{"compound": "K2MoCl4Br2", "space_group": "#139", "method": "HSE", "magnetic moment [μB/atom]": 0.22}
{"compound": "indium gallium telluride (In3GaTe4)", "space_group": "#160", "method": "HSE06+D3(BJ)", "me* [m_0]": 0.24}
{"compound": "magnesium zirconium oxide (Mg2Zr3O8)", "space_group": "#12", "method": "r²SCAN", "ρ [g/cc]": 4.444, "mean distance to the closest neighbouring atom [angstrom]": 2.058, "a [angstrom]": 9.978, "b [angstrom]": 6.271, "unit-cell parameter c [angstrom]": 5.467, "conventional-cell β [°]": 100.4}
{"compound": "NbHf2SiC4", "space_group": "P3m1", "method": "HISS", "calculated E_gap [eV]": 0.00}